| crystal | space group | method | E(VB) − E(VB−1) [eV] |
|---|---|---|---|
| Na$_{2}$GeSe$_{3}$ | P2$_{1}$/c | r2SCAN+rVV10 | 0.09 |
| Sr$_{3}$OS$_{2}$ | C2/c | r²SCAN | 0.23 |
| Rb$_{3}$Ca$_{2}$PaO$_{6}$ | C2/m | r²SCAN | 0.00 |
| BiScTeO$_{6}$ | P-31c | r²SCAN | 1.02 |
| Fr$_{2}$LiAcCl$_{6}$ | Fm-3m | r2SCAN+rVV10 | 0.00 |
| diholmium trisulfide (Ho$_{2}$S$_{3}$) | Pnma | r²SCAN | 0.23 |
| La2GeS5 | P21/c | r²SCAN | 0.08 |
| SrCa$_{2}$V$_{2}$O$_{8}$ | R-3m | r²SCAN | 0.04 |